First-principles data

HfRhNiSn (#216), neutral Hf(Ni), 32-atom supercell, elemental reference states / MACE-MPA-0 (machine-learned potential) / formation energy 0.99 eV
TaW2Mo3 (P4/mmm), Ti substituting for Ta, 1 in 4 / r2SCAN-L (remark: doubtful: it includes the strain energy of another functional's geometry) / substitution energy -0.10 eV
CoGa2 (#70), Ni(Co), substitution level 1/12 / DFT-r2SCAN / substitution energy -0.47 eV
Ti3Ir2Zn3(10-10) slab (#189), 12.0 Å thick film / rev-vdW-DF2 / work function 4.33 eV
TaWS4 (#51) / rVV10 / density of states within about 0.4 eV of the Fermi level 0.466 states/eV per atom / shear modulus (Hill average) 32.32 GPa / Young's modulus (Hill average) 81.66 GPa / highest zone-centre vibration of the computed cell 387.8 cm⁻¹ / Poisson's ratio (Hill average) 0.264
Mg2ZnGa9 (P4/mmm), Cd substituting for Mg, 1 in 4 / DFT-PBEsol / lattice constant a 4.137 Å / lattice constant c 12.36 Å / mean distance from the doped site to its 12 nearest neighbours 2.957 Å / change in volume per atom 1.103 %
HfZr2N(100) slab (#36), 6.4 Å thick film / DFT-PBEsol / density of states within about 0.2 eV of the Fermi level 0.934 states/eV per atom
SrCaF2 (R-3m) / DFT-r2SCAN / volume 23.0 Å³ per atom
Ti2VSn (P4/mmm) / HSE03 / density of states within about 0.2 eV of the Fermi level 0.563 states/eV per atom / mean Fermi velocity 4.038 10⁵ m/s
K2ZnBr4 (#11) / PBE0-1/3 / calculated widest gap near the Fermi level 6.319 eV / calculated gap between filled and empty levels 6.319 eV
KAgCO3 (Pcca) / revTPSS / calculated widest gap near the Fermi level 2.398 eV / calculated gap between filled and empty levels 2.398 eV
K2Na2HgAs2(11-20) slab (#166), 13.3 Å thick film / DFT-r2SCAN / electron affinity 2.46 eV
Ti2WCu(110) slab (#123), 4.5 Å thick film / DFT-r2SCAN / density of states within about 0.2 eV of the Fermi level 0.906 states/eV per atom
Hf4SeS (#187), Ti(Hf) (3-fold site), substitution level 1/16 / DFT (LDA) / density of states within about 0.4 eV of the Fermi level 0.512 states/eV per atom
W5Mo(110) slab (#123), 8.9 Å thick film / DFT-HSE06 (remark: doubtful: it includes the strain energy of another functional's geometry) / surface energy 3.74 J/m²
SnGeSi4N8 (#82), neutral Si(N) (next to 2 Si), periodic cell with 28 atoms / DFT-PBEsol / calculated widest gap near the Fermi level 0.954 eV / calculated gap between filled and empty levels 0.000 eV
Nb2Ru6B(111) slab (#225), 4.5 Å thick film / BEEF-vdW (remark: doubtful: it includes the strain energy of another functional's geometry) / surface energy 2.65 J/m²
MgPd4Zn2Ga (#123), neutral V(Ga), 32-atom supercell, elemental reference states / r2SCAN+SOC / formation energy 1.47 eV
MgTiTa (#129), Sc(Ta), substitution level 1/8 / HSE12 / density of states within about 0.4 eV of the Fermi level 0.575 states/eV per atom
BaSe2S(100) slab (#113), 7.1 Å thick film / DFT-HSE06 / calculated smallest direct gap 2.337 eV
ScHfNi (Pnma), (001) surface, 3.8 Å film / DFT-r2SCAN / surface energy 1.68 J/m²
Cd3Hg2Se2Te3 (Cm), (010) surface, 6.7 Å film / DFT-PBEsol / surface energy 0.25 J/m²
LuIrAl (#189) / r2SCAN+SOC (remark: doubtful: it includes the strain energy of another functional's geometry) / formation energy -1.02 eV per atom
ZnAlGaSeTe3 (P1) / PBEsol+D3(BJ) / formation energy -0.38 eV per atom